Computed values

Q: What does transition-state theory on r2SCAN+rVV10 give for tricarbonyl(cycloheptatriene)molybdenum adsorbed on a full inhibitor layer of (dimethylamino)trimethylsilane (bound by SiMe3(NMe2) → SiC5H14N* + ½ H2; 2.0 per nm²), less one molecule per cell, on bare W(110) slab (lateral cell area: 1.48 nm²) (remark: not checked against measurements; the adsorbed molecule has taken so much charge that it has all but reacted; with estimated vibrations)?
A: The Arrhenius E_a for molecular desorption at 250 °C is 6.14 eV, the log10 of the pre-exponential for desorption of the adsorbed molecule without reaction, in s⁻¹, at 250 °C is 21.6, the common logarithm of k_des in s⁻¹ for the molecularly adsorbed species leaving intact at 150 °C is -51.6, the common logarithm of k_des in s⁻¹ for the molecularly adsorbed species leaving intact at 250 °C is -37.6 and the common logarithm of k_des in s⁻¹ for the molecularly adsorbed species leaving intact at 350 °C is -28.1.

Q: What does DD-RSH-CAM give for an interstitial Ti atom (Ti_i) in polar orthorhombic HfO2 [Pca21] (remark: a lower state may be missing; this method missed its lab check on levels)?
A: The zero-phonon line for electron capture in charge state +4 is 3.90 eV, the lattice relaxation energy for electron capture by the +4 charge state is 1.23 eV, the mean phonon energy ħω for electron capture at q = +4 is 74 meV, the S (Huang–Rhys, lower bound) for e⁻ capture at q = +4 is 16.5, the classical activation energy for non-radiative electron capture by a centre of charge +4 is 1.46 eV and the peak emission energy E_em for electron capture at charge +4 (if radiative) is 2.68 eV.

Q: What does r2SCAN give for off-center N on Al's site in Mo3Al [Pm-3n]?
A: The defect relaxation volume (216-site supercell) is -2.6 Å3, the distance from the point-defect atom to the closest molybdenum atom is 1.95 Å and the distance of the N defect atom from the centre of its site is 1.04 Å.

Q: What does ωB97M-V//PBE0-D3(BJ) give for the gas-phase reaction Mo(PF3)6 → Mo(PF3)5 + PF3 (remark: this method missed its lab check)?
A: The ΔH_diss(298 K) of the bond is 180.4 kJ/mol, the reaction Gibbs energy, Δ_rG, at T = 298 K and p = 1 bar is 119 kJ/mol, the reaction Gibbs energy, Δ_rG, at T = 500 K and p = 1 bar is 75 kJ/mol and the reaction Gibbs energy, Δ_rG, at T = 700 K and p = 1 bar is 32 kJ/mol.